First-principles data

[DFT (PBE)] Cu3Al in P4/mmm: average DOS within approximately ±0.4 eV of the Fermi level = 0.296 states/eV per atom